First-principles data

1. cadmium carbodiimide (CdCN₂) in #166: r²SCAN largest eigenvalue of κ_lat (r2SCAN, phonon BTE, T = 300 K) 9.33 W/m-K
2. As₃Mo₂O₁₂Sb in #6: r²SCAN largest eigenvalue of κ_lat (r2SCAN, phonon BTE, T = 300 K) 4.75 W/m-K
3. 2H-AuAlO2 in P63/mmc: r²SCAN largest eigenvalue of κ_lat (r2SCAN, phonon BTE, T = 300 K) 39.84 W/m-K, increase in κ_L from natural abundance to isotopically pure at room temperature in r2SCAN 0.1 %
4. boron subphosphide (B₆P) in #166: r²SCAN largest eigenvalue of κ_lat (r2SCAN, phonon BTE, T = 300 K) 209.30 W/m-K
5. AsCdGaS in #29, temperature: 300: r²SCAN largest eigenvalue of κ_lat (r2SCAN, phonon BTE, T = 300 K) 8.96 W/m-K, average lattice thermal conductivity κ_L at room temperature without isotope scattering (Boltzmann transport equation, r2SCAN) 8.52 W/m-K, proportion of heat-carrying phonon scattering due to four-phonon interactions in an r2SCAN BTE calculation at room temperature 12.0 %, phonon mean free path at 50% cumulative lattice thermal conductivity at room temperature (BTE, r2SCAN) 234.7 nm, BTE-calculated LTC along the a axis at room temperature using r2SCAN 8.75 W/m-K, b-axis κ_l at room temperature obtained by solving the BTE with the r²SCAN functional 7.42 W/m-K
6. CGa₃N₃Si in #6: r²SCAN largest eigenvalue of κ_lat (r2SCAN, phonon BTE, T = 300 K) 152.93 W/m-K
7. HfNdO₆Sb in #149: r²SCAN largest eigenvalue of κ_lat (r2SCAN, phonon BTE, T = 300 K) 7.65 W/m-K
8. Na2PdC2 in P-3m1: r²SCAN+rVV10 largest eigenvalue of κ_lat (r2SCAN, phonon BTE, T = 300 K) 12.20 W/m-K, relative increase in κ_ph at room temperature with all elements monoisotopic (r²SCAN including dispersion forces) 1.06 %
9. Ba₂Bi₂Te₅ in #164: r²SCAN+rVV10 largest eigenvalue of κ_lat (r2SCAN, phonon BTE, T = 300 K) 1.62 W/m-K
10. schiavinatoite (BNbO₄): r²SCAN largest eigenvalue of κ_lat (r2SCAN, phonon BTE, T = 300 K) 46.20 W/m-K
11. Cd₂GeSe₄ in #82: r²SCAN+rVV10 largest eigenvalue of κ_lat (r2SCAN, phonon BTE, T = 300 K) 4.12 W/m-K
12. Ca₄SSe₃ in #160: r²SCAN+rVV10 largest eigenvalue of κ_lat (r2SCAN, phonon BTE, T = 300 K) 4.99 W/m-K
13. cubic antiperovskite IK₃O: r²SCAN largest eigenvalue of κ_lat (r2SCAN, phonon BTE, T = 300 K) 0.86 W/m-K
14. Al₂MgN₄Si in #31, temperature: 300: r²SCAN largest eigenvalue of κ_lat (r2SCAN, phonon BTE, T = 300 K) 105.28 W/m-K, average lattice thermal conductivity κ_L at room temperature without isotope scattering (Boltzmann transport equation, r2SCAN) 105.96 W/m-K, proportion of heat-carrying phonon scattering due to four-phonon interactions in an r2SCAN BTE calculation at room temperature 1.9 %, phonon mean free path at 50% cumulative lattice thermal conductivity at room temperature (BTE, r2SCAN) 248.1 nm, BTE-calculated LTC along the a axis at room temperature using r2SCAN 101.63 W/m-K, b-axis κ_l at room temperature obtained by solving the BTE with the r²SCAN functional 97.24 W/m-K
15. S₂Sc₂Te in #164: r²SCAN+rVV10 largest eigenvalue of κ_lat (r2SCAN, phonon BTE, T = 300 K) 8.12 W/m-K
16. As₄Cd₂SiSn in #82: r²SCAN+rVV10 largest eigenvalue of κ_lat (r2SCAN, phonon BTE, T = 300 K) 6.15 W/m-K
17. HfSeS in P3m1: r²SCAN+rVV10 largest eigenvalue of κ_lat (r2SCAN, phonon BTE, T = 300 K) 14.42 W/m-K
18. Cu₂SiTe₃ in #9: r²SCAN largest eigenvalue of κ_lat (r2SCAN, phonon BTE, T = 300 K) 6.46 W/m-K
19. Cd₂S₄Si in #82, temperature: 300: r²SCAN largest eigenvalue of κ_lat (r2SCAN, phonon BTE, T = 300 K) 5.08 W/m-K, average lattice thermal conductivity κ_L at room temperature without isotope scattering (Boltzmann transport equation, r2SCAN) 4.70 W/m-K, proportion of heat-carrying phonon scattering due to four-phonon interactions in an r2SCAN BTE calculation at room temperature 11.0 %, phonon mean free path at 50% cumulative lattice thermal conductivity at room temperature (BTE, r2SCAN) 131.2 nm, BTE-calculated LTC along the a axis at room temperature using r2SCAN 5.08 W/m-K, b-axis κ_l at room temperature obtained by solving the BTE with the r²SCAN functional 5.08 W/m-K
20. Ba₂BiInS₅ in #36: r²SCAN largest eigenvalue of κ_lat (r2SCAN, phonon BTE, T = 300 K) 2.35 W/m-K
21. Cd₄S₅Zn in #160: r²SCAN largest eigenvalue of κ_lat (r2SCAN, phonon BTE, T = 300 K) 7.83 W/m-K
22. Cu₂MgS₄Si in #31: r²SCAN+rVV10 largest eigenvalue of κ_lat (r2SCAN, phonon BTE, T = 300 K) 5.50 W/m-K
23. Ca3MoO6 in R-3: r²SCAN largest eigenvalue of κ_lat (r2SCAN, phonon BTE, T = 300 K) 6.75 W/m-K
24. huntite C₄CaMg₃O₁₂: r²SCAN largest eigenvalue of κ_lat (r2SCAN, phonon BTE, T = 300 K) 3.29 W/m-K